When rhombohedral YAlCO [R-3m] is calculated with SevenNet-l3i5 (machine-learned potential), the frequency of the lowest Γ-point optical mode (negative values denote imaginary frequencies) is 98.74 1/cm.
When tetragonal Pb4ZnS3Se2 [I4mm] (constrained to the Pb4CdS3Se2 lattice) is calculated with DFT (PBEsol) (remark: doubtful: the gap is so narrow that the bands may be inverted), the hole effective mass (harmonic mean over directions) is 0.763 mₑ.
When trigonal Mo4TiSSe9 [P3m1] is calculated with rVV10, the theoretical density is 6.157 g/cm³, the average nearest-neighbor distance is 2.566 Å, the a-axis lattice constant is 3.389 Å, the length of lattice vector c is 31.84 Å and the Mo-site bond length averaged over the 6 nearest neighbours is 2.592 Å.
When trigonal V2Sn3S6Se4 [P3m1] is calculated with r²SCAN+rVV10, the magnetic moment per atom is 0.14 μB/atom.
We ran PET-MAD-S 1.6 (machine-learned potential) on monoclinic MgGa2HfN4 [P2/m] and found that its G_VRH is 121.3 GPa, its E_Hill is 307.5 GPa, its Poisson's ratio ν_H in the Hill approximation is 0.267, its longitudinal wave velocity of the polycrystalline aggregate is 6.859 km s⁻¹, its S-wave velocity of the polycrystalline material is 3.868 km s⁻¹ and its θ_D from elastic constants is 590.9 K.
We ran PET-OMat-S (machine-learned potential) on tetragonal Ti8Ru3Pd [P4/mmm] (remark: without LO-TO splitting) and found that its highest-frequency Γ mode without LO–TO splitting is 329 1/cm.
When NiAs-type IrSn [P63/mmc] is calculated with optB88-vdW, the elastic tensor component C13 is 127.3 GPa, the elastic tensor component C33 is 259.8 GPa, the elastic tensor component C44 is 95.59 GPa, the Poisson's ratio ν_H in the Hill approximation is 0.361, the longitudinal wave velocity of the polycrystalline aggregate is 4.168 km s⁻¹ and the S-wave velocity of the polycrystalline material is 1.945 km s⁻¹.
When VMoFe [P4/nmm] is calculated with DFT (PBEsol), the average volume per atom is 13.0 Å3/atom.
We ran DFT (PBEsol) on orthorhombic Co2PtMn [Pmmm] (remark: not the ground state) and found that its bulk elastic modulus is 199 GPa.
When AsP3 [R3m] (-2.25% biaxial strain in the (0001) plane) is calculated with r²SCAN+D3(BJ) (remark: doubtful: the gap is so narrow that the bands may be crossed or inverted), the calculated VBM–CBM gap is 0.04 eV.
We ran DFT (PBEsol) on orthorhombic ScAgHfS4 [Imma] (uniaxially strained by -3% along [010]) and found that its average volume per atom is 21.0 Å3/atom.
When hexagonal TiS [P-6m2] ((11-20) biaxial strain, ε_∥ = +2.4%, ε_⊥ = 0) is calculated with r2SCAN meta-GGA, the D(E) averaged from about 0.2 eV below to about 0.2 eV above E_F is 0.165 states/eV per atom, the Fermi-surface average of v_F is 2.333 10⁵ m/s, the strain energy is 18.37 meV per atom and the ⟨σ_∥⟩ (tension positive) is 8.227 GPa.